{"compound": "Al2SbAs", "space_group": "P-4m2", "system": "Ba-for-Al substitution, alloy with ordered site occupancies", "method": "HSE06", "nearest-neighbor Ba-Sb distance (charge state +1) [angstrom]": 3.13, "off-center displacement of Ba (charge state +1) [angstrom]": 1.10, "nearest-neighbor Ba-As distance (charge state 0) [angstrom]": 3.01, "off-center displacement of Ba (charge state 0) [angstrom]": 0.80, "nearest-neighbor Ba-As distance (charge state -1) [angstrom]": 3.01, "off-center displacement of Ba (charge state -1) [angstrom]": 0.89}